First-principles data

| crystal | space group | system | theory | remark | result |
|---|---|---|---|---|---|
| α-cristobalite SiO2(101) with 4.9 single silanols per nm² | - | Br atom (in Br2Sb; bonded to Sb; one of 2 alike) of the adsorbed product of the step O-H* + SbBr3 → O-SbBr2* + HBr, coverage 0.61 per nm² | r2SCAN on r2SCAN+rVV10 geometries | the product may have lower forms | net Bader charge of the bromine atom in the ground state -0.48 e; highest minus lowest initial-state Br 3d5/2 core-level shift (CLS) among like atoms 0.11 eV |
| single Br atom inserted into amorphous Ti₄₂Si₈N₅₀ | - | in one cell, at the most stable site, with nearby atoms Ti 2.53, Ti 2.61, Ti 2.65, N 2.80, Ti 2.81 Å away | DFT-r2SCAN | a most stable site has a host atom moved to another place, and a lower one may have been missed; a learned potential made the glass | partial charge on bromine from Bader analysis -0.67 e; approximate partial atomic volume of bromine 7.9 Å³; maximum host-atom displacement (N atom) 4.31 Å |
| AlNi₃ | Pm3̄m | bound Br–vacancy pair, with the vacancy on the Ni site,, Br with 8 Ni and 4 Al neighbors | DFT-r2SCAN | run without spin, though r2SCAN would give the crystal moments | q_Bader(Br) -0.67 e; Br Bader volume 16.6 Å³ |
| bare Pnma-NiSi(010) (shortest cell edge along b) | - | Br atom (bonded to Si of the surface) of reacted TiBr4 (split into Br3Ti (on Ni and Si) and Br (on Si)), at a coverage of 0.89/nm² | r2SCAN on r2SCAN+rVV10 geometries | the thin slab distorts; the surface is metastable, as it has a lower form; other products may be lower | net Bader charge of the bromine atom in the ground state -0.67 e; atoms-in-molecules (AIM) charge on Br with the core vacancy present and its charge counted -0.04 e; ΔN_Bader of the adsorbate (core-hole state minus ground state, overestimates charge transfer) 0.47 |